1. tetragonal WSi₂ [I4/mmm, #139], freestanding nanowire (growth direction [100], diameter 2.04 nm), wire stoichiometry W₂₆Si₅₂, 78 atoms in the 1D unit cell: r²SCAN (remark: magnetic here, unlike the bulk, perhaps spuriously; functionals differ widely on its moments; its moments gain little, and may vanish with more k-points) DOS at EF 0.374 states/(eV atom)
2. cubic Al [Fm3̄m, #225], randomly distributed substitutional Rh on Al sites, c = 12.0/100 per lattice site: GGA-PBEsol DOS at EF 0.36 states/(eV atom)
3. cubic AuAl₂ [Fm3̄m, #225], freestanding nanowire (growth direction [100], diameter 0.59 nm), wire stoichiometry Al₆Au₃, 9 atoms in the 1D unit cell: r²SCAN (remark: partly reconstructed from the ideal cut; magnetic here, unlike the bulk, perhaps spuriously; another spin state competes) DOS at EF 0.262 states/(eV atom)
4. a-Ru₅₀Nb₅₀, structure obtained by quenching the liquid: GGA-PBEsol (remark: a learned potential made the glass) DOS at EF 0.91 states/(eV atom)
5. tetragonal TaP [I4₁md, #109], unsupported (001) film with a thickness of 2.85 nm, made, 20 atomic layers thick, inequivalent surfaces, Ta termination on top: RPBE on rescaled r²SCAN geometries (remark: functionals differ widely on its moments) DOS at EF 0.247 states/(eV atom)
6. cubic Ir [Fm3̄m, #225], randomly distributed substitutional W on Ir sites, c = 5.8/100 per lattice site: LDA on PBEsol geometries DOS at EF 0.85 states/(eV atom)
7. hexagonal Al₃Ir [P6₃/mmc, #194], freestanding nanowire (growth direction [21̄1̄0], diameter 1.6 nm), wire stoichiometry Al₄₂Ir₁₄, 56 atoms in the 1D unit cell: RPBE on rescaled r²SCAN geometries (remark: partly reconstructed from the ideal cut; a slightly lower magnetic state may exist) DOS at EF 0.315 states/(eV atom)
8. cubic RhAl [Pm3̄m, #221], unsupported (110) film with a thickness of 5.05 nm, made, number of atomic layers N = 24: PBEsol on rescaled r²SCAN geometries DOS at EF 0.248 states/(eV atom)
9. Mo [Im-3m], randomly placed Cr atoms on Mo sites, 25.0 per 100 lattice sites, begun with parallel moments: r²SCAN on PBEsol geometries (remark: from only two cells; this functional tends to overestimate metals' moments) DOS at EF 0.57 states/(eV atom)
10. hexagonal Re [P6₃/mmc, #194], freestanding nanowire (growth direction [0001], diameter 0.74 nm), 13 atoms per unit cell: PBEsol on rescaled r²SCAN geometries DOS at EF 1.03 states/(eV atom)
11. orthorhombic Cu₃Al [Pmmn, #59], freestanding nanowire (growth direction [001], diameter 0.49 nm), 7 atoms per axial period (Al₂Cu₅), setting with b longer than a: RPBE on rescaled r²SCAN geometries (remark: partly reconstructed from the ideal cut; run without spin, though it may be magnetic) DOS at EF 0.990 states/(eV atom)
12. tetragonal Al₃Zr [I4/mmm, #139], unsupported (001) film with a thickness of 1.08 nm, made, D0_23 structure, 7-layer slab, both surfaces Al-terminated, cut plane 2.14 Å above the next mixed Al/Zr layer: PBEsol + non-self-consistent spin-orbit coupling on rescaled r²SCAN geometries DOS at EF 0.513 states/(eV atom)